Calculated properties

AgSe (P6<sub>3</sub>mc), (10-11) surface by DFT (r2SCAN) -> surface energy per unit area 0.1 J m⁻²
Ca<sub>3</sub>LiO<sub>12</sub>P<sub>3</sub>Zn (Cc), (010) surface by DFT (r2SCAN) (remark: perhaps lowered by a distortion) -> surface energy per unit area 0.8 J m⁻²
Al<sub>3</sub>AsCa<sub>12</sub>Ga<sub>8</sub>N<sub>36</sub>Si<sub>12</sub> (P1), (010) surface by DFT (r2SCAN) -> surface energy per unit area 1.3 J m⁻²
GaSnTaO6 (Pbcn), (001) surface by DFT (r2SCAN) -> surface energy per unit area 1.5 J m⁻²
As<sub>2</sub>BeSi<sub>3</sub> (P-4m2), (001) surface by DFT (r2SCAN) -> surface energy per unit area 1.0 J m⁻²
CoGaNb<sub>4</sub> (P4/mcc), (111) surface, no spin by DFT (r2SCAN) -> surface energy per unit area 2.5 J m⁻²
GeNdPb (Cmcm), (151) surface by DFT (r2SCAN) (remark: perhaps lowered by a distortion) -> surface energy per unit area 0.6 J m⁻²
antifluorite Rb2Se (Fm-3m), (110) surface by r²SCAN+rVV10 -> surface energy per unit area 0.3 J m⁻²
B<sub>3</sub>TaW<sub>2</sub> (Cmcm), (151) surface by DFT (r2SCAN) -> surface energy per unit area 2.9 J m⁻²
AuNTaTi (P-3m1), (0001) surface by DFT (r2SCAN) -> surface energy per unit area 1.1 J m⁻²
Zr3In (I4/mmm), (100) surface by DFT (r2SCAN) -> surface energy per unit area 1.6 J m⁻²
BaSb<sub>2</sub>Sn (I4/mcm), (112) surface by r²SCAN+rVV10 -> surface energy per unit area 0.6 J m⁻²
As<sub>5</sub>Gd<sub>5</sub>O<sub>2</sub>Sr<sub>2</sub> (I4/mmm), (001) surface by DFT (r2SCAN) -> surface energy per unit area 0.6 J m⁻²
N<sub>16</sub>Si<sub>11</sub>Ti (Pm), (10-1) surface by DFT (r2SCAN) -> surface energy per unit area 2.4 J m⁻²
Pt2SiP6 (P21/c), (101) surface by DFT (r2SCAN) -> surface energy per unit area 1.2 J m⁻²
AgKLiS<sub>4</sub>Sb (P-42<sub>1</sub>m), (001) surface by r²SCAN+rVV10 (remark: perhaps lowered by a distortion) -> surface energy per unit area 0.8 J m⁻²